Simulation summary

| formula | symmetry | system | functional | remark | result |
|---|---|---|---|---|---|
| borophosphosilicate glass with three B and two P to 14 Si (modelled as Si28B6P4O75) | - | reaction P-O + CH3OH → P-OCH3 + H-O of one molecule with one P-O bond, at one 1.58 Å bond picked for a low transition state, with the attacked P bonded to 4 O, and the leaving O to 1 P and 1 Si at an angle of 137° to the bond | r2SCAN+rVV10 | this method missed its lab check on reaction energies; the glass is a bond-switching model | E(product) − E(empty glass) − E(free molecule) -0.65 eV |
| clean nickel (111) surface | - | ordered monolayer of the thiol C11H24S (R-SH → RS* + ½ H2, R = undecyl), grafting density 5.5 molecules/nm², 2 per simulation cell | r2SCAN+rVV10 on rev-vdW-DF2 geometries | this kind of calculation missed its lab check; such changes were mostly too negative | work-function modification Δϕ due to the coating -1.73 eV |
| amorphous multicomponent oxide with In, Ga and Zn cations in a mole ratio of 1:4:1 | - | Ga atom (bonded to 5 O; 3.82 Å from the defect) at an O vacancy holding one H (charge +1; as H on metal; the missing O was bonded to 1 In and 3 Ga; nearest metals Ga at 1.9 Å, Ga at 2.1 Å, Ga at 2.5 Å, In at 2.5 Å and Ga at 3.2 Å) | r2SCAN | such values missed their lab check; a learned potential made the glass | ⁷¹Ga QCC (C_Q) 28.1 MHz; asymmetry η_Q of the quadrupole coupling tensor 0.28 |
| gas-phase abstraction reaction of Si(OCH3)4 with NH2 to give Si(OCH2)(OCH3)3 and NH3 | - | - | PBE0-D3(BJ)//ωB97X-D3(BJ) | - | enthalpy change from reactants to products at 298 K -44.5 kJ mol⁻¹ |
| wurtzite AlN | P63mc, hexagonal | Ti at the Al position paired with Li at the Al position, charge 0, spin 1/2, about Cs symmetry, nucleus: N with 3 Al at 1.82 to 1.84 Å and 1 Li at 1.94 Å, 3.33 Å from the atom with the most spin, mean of 2 alike | r2SCAN on HSE06 geometries | the sign means little, as η is near 1 | ¹⁴N NQCC -0.45 MHz |
| a free-standing (101) film of 6 cation layers cut from anatase (I41/amd) TiO2 | - | 2×1 cell, bare, doped with 2 La for Ti and 1 O vacancy per 39 Å² cell, dopants in the second cation layer | one-shot HSE06 on r2SCAN+rVV10 orbitals and geometries | the same calculation in r2SCAN+rVV10 missed its lab check | segregation energy relative to the film center (negative if favorable) 0.045 eV per La |
| Al diffusion along the coincident-site Ru(0001)/TiN(111) heterointerface (Ti-terminated TiN) | - | periodic interface cell with 16:13 surface cells, 13.9° between the lattices, TiN strain 0.3% × 0.3% | r2SCAN | this method missed its lab check; an idealized interface | E_m of the Al–vacancy complex on Ru sites, ∥ [2-1-10] 2.12 eV; E_m of the Al–vacancy complex on Ru sites, ∥ [01-10] 2.12 eV |
| α-cristobalite SiO2(101) with 4.9 single silanols per nm² | - | reaction Ge-O-H* + ZrCl4 → Ge-O-ZrCl3* + HCl (next cycle's ligand exchange; following O-H* + GeCl4 → O-GeCl3* + HCl and then O-GeCl3* + H2O → O-GeCl2(OH)* + HCl and then O-GeCl2(OH)* + H2O → O-GeCl(OH)2* + HCl and then O-GeCl(OH)2* + H2O → O-Ge(OH)3* + HCl; the grafted Ge is bonded to one O of the surface), 1.63 nm² cell | HSE06-D3(BJ)//r2SCAN+rVV10 | - | theoretical thin-slab band gap including surface states before the reaction 7.57 eV; E_HOMO (slab, vs. vacuum, before reaction) -9.00 eV; slab LUMO energy relative to vacuum before the reaction step -1.44 eV; theoretical E_gap (thin slab, incl. surface states, TS) 5.51 eV; theoretical final-state band gap E_g of the thin slab (with surface states, without any gas-phase product) 5.80 eV; slab HOMO energy vs. vacuum after reaction (any gas-phase product removed) -8.45 eV |
| IrO2 | P42/mnm | Cl trapped at a vacancy of Ir, Cl next to 4 O | r2SCAN | - | shortest Cl-O interatomic distance 1.81 Å; Cl offset from the closest perfect-lattice Ir position (a vacancy) 0.82 Å |
| (2×1) Si(100) with one hydrogen atom chemisorbed on each atom of the surface dimers | - | etch step Br2(g) → Br (held as an anion, near the surface but with no covalent bond to it) + Br (on a further Si and a further Si), with the surface's Si-Si parted (the first reaction of Br2 near the Si-Si back bond of (*Si)2(*SiH)SiBr), 1.18 nm² surface cell | transition-state theory on rev-vdW-DF2//r2SCAN+rVV10 | r2SCAN+rVV10 missed its lab check on barriers; another bond may react more easily | log10 of the reaction rate per free site in s⁻¹ from the gas phase at 1 Torr and 25 °C 3.0; log10 of the reaction rate per free site in s⁻¹ from the gas phase at 1 Torr and 250 °C 2.4; log10 of the reaction rate per free site in s⁻¹ from the gas phase at 1 Torr and 600 °C 2.2; base-10 logarithm of the first-order rate constant in s⁻¹ for reaction of the adsorbed reactant at 25 °C 6.9; base-10 logarithm of the first-order rate constant in s⁻¹ for reaction of the adsorbed reactant at 250 °C 9.0; base-10 logarithm of the first-order rate constant in s⁻¹ for reaction of the adsorbed reactant at 600 °C 10.1 |
| corundum (Al2O3) | - | Cu interstitial defect paired with Ca at the Al position, charge +1, spin 1/2, about C1 symmetry, nucleus: Al with 6 O at 1.81 to 2.01 Å and 1 Cu at 2.23 Å, 2.23 Å from the atom with the most spin | HSE06 | the isotropic part lacks core polarization | principal ²⁷Al hyperfine coupling of smallest magnitude -4.39 MHz; intermediate-magnitude principal value of the ²⁷Al hyperfine tensor -6.87 MHz; largest-magnitude principal component of A(²⁷Al) -7.42 MHz |
| Hf on Si's site near the interface of HfO2 on Si(001) | - | 2.7 Å into the Si from interface 2, the lower (001) face of Si against HfO2, at a site bonded to 4 Si | r2SCAN | one site in one model; one charge is only metastable; includes a wider rearrangement of the stack; not converged with the cell's size; its depth differs with its charge | +2/+1 trap level above the silicon valence band edge -0.40 eV |